With r2SCAN, we obtain for Mg₂PtIn in P4/mmm a ρλ along the worst axis of 12.8 ×10⁻¹⁶ Ω m².